When ordered Cs$_{0.25}$Li$_{0.75}$Br in Pm$\bar{3}$m, cubic is calculated with PBEsol, the G$_{VRH}$ is 8.94 GPa, the E$_{Hill}$ is 23.14 GPa, the highest Γ-point phonon frequency of the simulation cell is 186.0 1/cm, the Hill-averaged Poisson ratio is 0.294, the polycrystalline longitudinal elastic wave velocity v$_{l}$ is 3.115 km/s and the transverse sound velocity v$_{t}$ of the polycrystalline aggregate is 1.681 km/s.
When Ga4TeS3 in P3m1 is calculated with PBEsol+D3(BJ), the G$_{VRH}$ is 23.50 GPa, the E$_{Hill}$ is 58.73 GPa, the elastic stiffness coefficient c$_{11}$ is 97.60 GPa, the elastic stiffness coefficient c$_{12}$ is 29.02 GPa, the elastic stiffness coefficient c$_{13}$ is 15.42 GPa and the elastic stiffness coefficient c$_{33}$ is 55.14 GPa.
We ran PET-OMAD-S (machine-learned potential) on MgPd$_{2}$Al in Fm$\bar{3}$m, cubic and found that its G$_{VRH}$ is 36.70 GPa, its E$_{Hill}$ is 100.4 GPa, its elastic stiffness coefficient c$_{11}$ is 145.2 GPa, its elastic stiffness coefficient c$_{12}$ is 118.1 GPa, its elastic stiffness coefficient c$_{44}$ is 69.61 GPa and its Hill-averaged Poisson ratio is 0.368.
When MgSnN$_{2}$ in R3m, rhombohedral is calculated with PBEsol, the G$_{VRH}$ is 55.34 GPa, the E$_{Hill}$ is 144.2 GPa, the elastic stiffness coefficient c$_{11}$ is 227.1 GPa, the elastic stiffness coefficient c$_{12}$ is 86.48 GPa, the elastic stiffness coefficient c$_{13}$ is 59.96 GPa and the elastic stiffness coefficient c$_{33}$ is 228.6 GPa.
We ran PET-MAD-S 1.6 (machine-learned potential) on PbGe2F6 in C2/m and found that its G$_{VRH}$ is 12.43 GPa, its E$_{Hill}$ is 32.68 GPa, its Hill-averaged Poisson ratio is 0.315, its polycrystalline longitudinal elastic wave velocity v$_{l}$ is 3.023 km/s, its transverse sound velocity v$_{t}$ of the polycrystalline aggregate is 1.572 km/s and its Debye temperature Θ$_{D}$ from the average sound velocity is 203.3 K.
When Ba$_{4}$SeSH$_{4}$ in Cmmm, orthorhombic is calculated with optB88-vdW, the G$_{VRH}$ is 17.53 GPa, the E$_{Hill}$ is 45.49 GPa, the highest Γ-point phonon frequency of the simulation cell is 934.4 1/cm, the ΔE$_{mix}$ vs. I4/mmm Ba$_{2}$SeH$_{2}$ and I4/mmm Ba$_{2}$SH$_{2}$ is 3.897 meV per atom, the Hill-averaged Poisson ratio is 0.298 and the polycrystalline longitudinal elastic wave velocity v$_{l}$ is 3.651 km/s.
We ran PET-OMat-S (machine-learned potential) on VRuIr$_{2}$O$_{8}$ in Immm, orthorhombic and found that its G$_{VRH}$ is 99.04 GPa, its E$_{Hill}$ is 260.0 GPa, its highest Γ-point phonon frequency of the simulation cell is 687.1 1/cm, its Hill-averaged Poisson ratio is 0.313, its polycrystalline longitudinal elastic wave velocity v$_{l}$ is 6.525 km/s and its transverse sound velocity v$_{t}$ of the polycrystalline aggregate is 3.407 km/s.
When Ti$_{3}$N in P6$_{3}$22, hexagonal is calculated with MACE-MPA-0 (machine-learned potential), the G$_{VRH}$ is 66.61 GPa, the E$_{Hill}$ is 172.0 GPa, the elastic stiffness coefficient c$_{11}$ is 219.4 GPa, the elastic stiffness coefficient c$_{12}$ is 101.9 GPa, the elastic stiffness coefficient c$_{13}$ is 80.14 GPa and the elastic stiffness coefficient c$_{33}$ is 273.6 GPa.
We ran PET-MAD-S 1.6 (machine-learned potential) on ordered Ga$_{0.5}$In$_{0.5}$Se in R3m, rhombohedral and found that its G$_{VRH}$ is 15.87 GPa, its E$_{Hill}$ is 40.05 GPa, its elastic stiffness coefficient c$_{11}$ is 69.80 GPa, its elastic stiffness coefficient c$_{12}$ is 30.03 GPa, its elastic stiffness coefficient c$_{13}$ is 9.46 GPa and its elastic stiffness coefficient c$_{33}$ is 36.51 GPa.
When RuTaO$_{4}$ in I4$_{1}$md, tetragonal is calculated with PBEsol (remark: doubtful), the G$_{VRH}$ is 103.9 GPa, the E$_{Hill}$ is 275.4 GPa, the elastic stiffness coefficient c$_{11}$ is 577.7 GPa, the elastic stiffness coefficient c$_{12}$ is 46.09 GPa, the elastic stiffness coefficient c$_{13}$ is 191.6 GPa and the elastic stiffness coefficient c$_{33}$ is 356.2 GPa.
When ordered Hg$_{0.6}$Zn$_{0.4}$Te in R3m, rhombohedral is calculated with Stillinger-Weber (force field), the G$_{VRH}$ is 16.75 GPa, the E$_{Hill}$ is 44.94 GPa, the elastic stiffness coefficient c$_{11}$ is 75.63 GPa, the elastic stiffness coefficient c$_{12}$ is 37.32 GPa, the elastic stiffness coefficient c$_{13}$ is 32.56 GPa and the elastic stiffness coefficient c$_{33}$ is 69.57 GPa.
When CdGaF$_{6}$ in R$\bar{3}$, rhombohedral is calculated with PET-MAD-S 1.6 (machine-learned potential), the G$_{VRH}$ is 19.53 GPa, the E$_{Hill}$ is 45.45 GPa, the elastic stiffness coefficient c$_{11}$ is 43.15 GPa, the elastic stiffness coefficient c$_{12}$ is -3.27 GPa, the elastic stiffness coefficient c$_{13}$ is 20.56 GPa and the elastic stiffness coefficient c$_{33}$ is 64.02 GPa.
When ScGaAl$_{2}$N$_{4}$ in P3m1, trigonal is calculated with PET-OMat-S (machine-learned potential), the G$_{VRH}$ is 83.85 GPa, the E$_{Hill}$ is 215.2 GPa, the elastic stiffness coefficient c$_{11}$ is 298.5 GPa, the elastic stiffness coefficient c$_{12}$ is 107.4 GPa, the elastic stiffness coefficient c$_{13}$ is 96.88 GPa and the elastic stiffness coefficient c$_{33}$ is 288.7 GPa.
We ran SevenNet-0+D3(BJ) (machine-learned potential) on Hf$_{2}$SnS$_{4}$Se$_{2}$ in Cm, monoclinic and found that its G$_{VRH}$ is 20.61 GPa, its E$_{Hill}$ is 52.73 GPa and its Hill-averaged Poisson ratio is 0.279.
When Cd2Hg2ZnS5 in Cm is calculated with Stillinger-Weber (force field), the G$_{VRH}$ is 28.61 GPa, the E$_{Hill}$ is 74.94 GPa, the Hill-averaged Poisson ratio is 0.310, the polycrystalline longitudinal elastic wave velocity v$_{l}$ is 4.184 km/s, the transverse sound velocity v$_{t}$ of the polycrystalline aggregate is 2.197 km/s and the Debye temperature Θ$_{D}$ from the average sound velocity is 254.1 K.
When HfTiOS in P$\bar{3}$m1, trigonal is calculated with MACE-MPA-0 (machine-learned potential), the G$_{VRH}$ is 72.46 GPa, the E$_{Hill}$ is 194.8 GPa, the elastic stiffness coefficient c$_{11}$ is 279.6 GPa, the elastic stiffness coefficient c$_{12}$ is 142.2 GPa, the elastic stiffness coefficient c$_{13}$ is 183.8 GPa and the elastic stiffness coefficient c$_{33}$ is 314.6 GPa.
We ran PET-OMAD-S (machine-learned potential) on ScS in P6$_{3}$/mmc, hexagonal and found that its G$_{VRH}$ is 54.98 GPa, its E$_{Hill}$ is 138.8 GPa, its elastic stiffness coefficient c$_{11}$ is 142.7 GPa, its elastic stiffness coefficient c$_{12}$ is 49.40 GPa, its elastic stiffness coefficient c$_{13}$ is 85.46 GPa and its elastic stiffness coefficient c$_{33}$ is 169.2 GPa.
When ScZnGa$_{2}$ in R$\bar{3}$m, rhombohedral is calculated with PET-MAD-S 1.6 (machine-learned potential), the G$_{VRH}$ is 34.24 GPa, the E$_{Hill}$ is 90.20 GPa, the elastic stiffness coefficient c$_{11}$ is 146.5 GPa, the elastic stiffness coefficient c$_{12}$ is 60.70 GPa, the elastic stiffness coefficient c$_{13}$ is 50.36 GPa and the elastic stiffness coefficient c$_{33}$ is 127.9 GPa.
We ran PBEsol on Mg$_{2}$Bi$_{2}$AsP in C2, monoclinic and found that its G$_{VRH}$ is 14.48 GPa, its E$_{Hill}$ is 37.84 GPa, its highest Γ-point phonon frequency of the simulation cell is 351.4 1/cm, its Hill-averaged Poisson ratio is 0.307, its polycrystalline longitudinal elastic wave velocity v$_{l}$ is 2.931 km/s and its transverse sound velocity v$_{t}$ of the polycrystalline aggregate is 1.546 km/s.
We ran PBEsol on Sc$_{2}$In$_{3}$YN$_{6}$ in C2/m, monoclinic and found that its G$_{VRH}$ is 100.3 GPa, its E$_{Hill}$ is 254.7 GPa, its Hill-averaged Poisson ratio is 0.270, its polycrystalline longitudinal elastic wave velocity v$_{l}$ is 6.848 km/s and its transverse sound velocity v$_{t}$ of the polycrystalline aggregate is 3.843 km/s.
When HfGeO4 in I41/amd is calculated with r²SCAN, the G$_{VRH}$ is 98.19 GPa, the E$_{Hill}$ is 257.4 GPa, the elastic stiffness coefficient c$_{11}$ is 404.1 GPa, the elastic stiffness coefficient c$_{12}$ is 89.64 GPa, the elastic stiffness coefficient c$_{13}$ is 149.5 GPa and the elastic stiffness coefficient c$_{33}$ is 470.7 GPa.
When Ga$_{2}$Si$_{2}$S$_{3}$O$_{3}$ in P1, triclinic is calculated with SevenNet-0 (machine-learned potential), the G$_{VRH}$ is 19.21 GPa, the E$_{Hill}$ is 50.35 GPa, the Hill-averaged Poisson ratio is 0.310, the polycrystalline longitudinal elastic wave velocity v$_{l}$ is 4.632 km/s, the transverse sound velocity v$_{t}$ of the polycrystalline aggregate is 2.429 km/s and the Debye temperature Θ$_{D}$ from the average sound velocity is 312.6 K.
We ran PET-OMat-S (machine-learned potential) on AuAlSiSe$_{4}$ in I$\bar{4}$, tetragonal and found that its G$_{VRH}$ is 17.08 GPa, its E$_{Hill}$ is 44.11 GPa, its elastic stiffness coefficient c$_{11}$ is 48.72 GPa, its elastic stiffness coefficient c$_{12}$ is 22.27 GPa, its elastic stiffness coefficient c$_{13}$ is 31.41 GPa and its elastic stiffness coefficient c$_{33}$ is 52.60 GPa.
We ran rev-vdW-DF2 on Cd$_{2}$Hg$_{2}$SeTe$_{3}$ in Pmm2, orthorhombic and found that its G$_{VRH}$ is 11.27 GPa, its E$_{Hill}$ is 30.75 GPa, its Hill-averaged Poisson ratio is 0.364, its polycrystalline longitudinal elastic wave velocity v$_{l}$ is 2.860 km/s, its transverse sound velocity v$_{t}$ of the polycrystalline aggregate is 1.322 km/s and its Debye temperature Θ$_{D}$ from the average sound velocity is 135.5 K.